Calculated properties

RPBE//rev-vdW-DF2 run on CH3CHI adsorbed on Ru(0001) precovered with 1.9 chd per nm², 1.59 nm² cell, chd: 1,3-cyclohexadiene (remark: the same calculation in rev-vdW-DF2 missed its lab check on clean surfaces; an adsorbed state may be short-lived; the clean surface's cell may differ in width) finished: change in adsorption energy from the clean surface (positive if weaker) = 0.28 eV
RPBE//rev-vdW-DF2 run on MoBr4 on NH-precovered Mo(110) (10.7 NH/nm²), supercell area of 1.12 nm² (remark: the same calculation in rev-vdW-DF2 missed its lab check on clean surfaces; an adsorbed state may be short-lived; it may split as it lands; the clean surface was searched harder than the layer) finished: change in adsorption energy from the clean surface (positive if weaker) = 3.36 eV
rev-vdW-DF2 run on Ir(cod)Cp adsorbed on Ir(111) precovered with 1.2 (Cp) per nm², 1.61 nm² cell, cod: 1,5-cyclooctadiene (remark: this method missed its lab check on clean surfaces; it binds differently on the clean surface) finished: change in adsorption energy from the clean surface (positive if weaker) = 0.17 eV
rev-vdW-DF2 run on N2H4 adsorbed on the Rh(111) surface with 1.9 preadsorbed EtCp ligands per nm², supercell area of 1.57 nm² (remark: this method missed its lab check on clean surfaces; the clean surface's cell may differ in width) finished: change in adsorption energy from the clean surface (positive if weaker) = 0.45 eV
RPBE//rev-vdW-DF2 run on MoO2Cl2 adsorbed on Si-terminated Mo3Si(110) precovered with 5.9 I per nm², supercell area of 1.35 nm² (remark: the same calculation in rev-vdW-DF2 missed its lab check on clean surfaces; it may split as it lands; it binds differently on the clean surface) finished: change in adsorption energy from the clean surface (positive if weaker) = 2.47 eV
optB88-vdW//rev-vdW-DF2 run on SiH2CH3 on Si-terminated CoSi2(111) with 0.7 iPr-DAD nm⁻² preadsorbed, 1.49 nm² cell, iPr-dad: 1,4-diisopropyl-1,4-diazabutadiene (remark: the same calculation in rev-vdW-DF2 missed its lab check on clean surfaces; the clean surface's cell may differ in width) finished: change in adsorption energy from the clean surface (positive if weaker) = -0.08 eV
rev-vdW-DF2 run on SiHI2 adsorbed on Ni-terminated δ-Ni2Si(100) (axes b < a < c) precovered with 5.7 I per nm², 1.05 nm² cell (remark: this method missed its lab check on clean surfaces; an adsorbed state may be short-lived) finished: change in adsorption energy from the clean surface (positive if weaker) = 1.37 eV
r2SCAN+rVV10//rev-vdW-DF2 run on SiH2I2 adsorbed on Ru/Si-terminated CsCl-type RuSi(110) precovered with 14.4 Si per nm², supercell area of 0.97 nm² (remark: the same calculation in rev-vdW-DF2 missed its lab check on clean surfaces; it may split as it lands; it binds differently on the clean surface) finished: change in adsorption energy from the clean surface (positive if weaker) = 1.54 eV